When OsAl₃ (P4₂/mnm) is calculated with DFT (PBE), the net magnetic moment is 0.00 μB/atom.
We ran r²SCAN+U on TaVO4 (I41md) and found that its net magnetic moment is 0.33 μB/atom.
When CuCd2AlTe4 (I-4) is calculated with DFT (r2SCAN), the net magnetic moment is 0.00 μB/atom.
We ran DFT (r2SCAN) on EuScF₆ (Fm-3m) (remark: the magnetic order is undecided) and found that its net magnetic moment is 0.75 μB/atom.
When Na2NiF4 (Cm) is calculated with r²SCAN+rVV10 (remark: the magnetic order is undecided), the net magnetic moment is 0.29 μB/atom.
When CsCoF₄ (P4/mmm) is calculated with DFT (r2SCAN), the net magnetic moment is 0.00 μB/atom.
We ran DFT (r2SCAN) on TaVP (Pnma) and found that its net magnetic moment is 0.00 μB/atom.
We ran DFT (r2SCAN) on NaGdRu4P4 (P4/mmm) and found that its net magnetic moment is 0.00 μB/atom.
When Cs₂KZn₃As₃ (P-6m2) is calculated with r²SCAN+rVV10, the net magnetic moment is 0.00 μB/atom.
When LaLuAl4 (F-43m) is calculated with DFT (r2SCAN), the net magnetic moment is 0.00 μB/atom.
When LaZnNS (P3m1) is calculated with r²SCAN+rVV10, the net magnetic moment is 0.00 μB/atom.
We ran DFT (r2SCAN) on Cs2TlAgBr6 (Fm-3m) and found that its net magnetic moment is 0.00 μB/atom.
We ran DFT (r2SCAN) on Mo₂P₃ (P-6m2) and found that its net magnetic moment is 0.00 μB/atom.
When tin (Sn) (C2/m) is calculated with DFT (PBE), the net magnetic moment is 0.00 μB/atom.
We ran DFT (PBE) on NiAs-type PtSn (P63/mmc) and found that its net magnetic moment is 0.00 μB/atom.
When ScMgAl (P-62m) is calculated with DFT (r2SCAN), the net magnetic moment is 0.00 μB/atom.